Simulation summary

At the r²SCAN level, AcNpO4 (C2/c, no. 15) shows an electron density-of-states effective mass of 14 m_e, a N_C (300 K) of 1.3e+21 cm⁻³, a gap to the next-higher conduction band in the same spin channel of 0.00 eV, a ΔE from CBM to opposite-spin CBM of 0.44 eV, a hole mass of 5.3 m_e and a hole DOS mass m_dh of 5.8 m_e.
At the r²SCAN level, FrAmNb2O7 (Pmc21) shows a calculated bandgap of 0.57 eV.
At the r2SCAN+U level, Cs2CuAuF8 (Immm, no. 71) shows a size of the Cu NMR quadrupolar coupling C_Q of 118 MHz and a frequency of the uppermost Cu NQR line of 59.2 MHz.
According to r2SCAN+U shifted to the HSE06 gap, Ba2LaFe3O8 (P4/mmm) has a refractive index for 589 nm light polarised normal to the c axis of 2.26 and a refractive index along the c axis at 589 nm of 2.28.
At the r²SCAN level, Y4PtSeS2 (P2/m, no. 10) (remark: metallic, and in good metals electrons carry most of the heat) shows a B/G ratio of 1.84, a longitudinal acoustic velocity of 4.68 km s⁻¹, a speed of sound (transverse waves) of 2.63 km s⁻¹, an average sound velocity of 2.93 km s⁻¹, a Debye temperature θ_D of 307 K and a minimum phonon thermal conductivity of 0.69 W/m-K.
According to r²SCAN, Zn2InCr3S8 (R-3m, no. 166) has an electron density-of-states effective mass of 1.3 m_e, a N_C (300 K) of 3.9e+19 cm⁻³, a gap to the next-higher conduction band in the same spin channel of 0.02 eV, a hole mass of 2.8 m_e, a hole DOS mass m_dh of 5.1 m_e and a 300 K effective density of valence-band states N_V of 2.9e+20 cm⁻³.
According to r²SCAN, ScPt7Si2 (I4/mmm, no. 139) has a modulus of rigidity (G) of 81.6 GPa, an E of 218 GPa, a transverse contraction ratio of 0.34, a mass per unit volume of 15.6 g/cm3, an inverse volume compressibility of 223 GPa and a universal elastic anisotropy (A_U) of 0.51.
According to r²SCAN, Zr3Mn2Fe (P4/mmm, no. 123) has a Fermi-level density of states of 0.96 per eV per atom.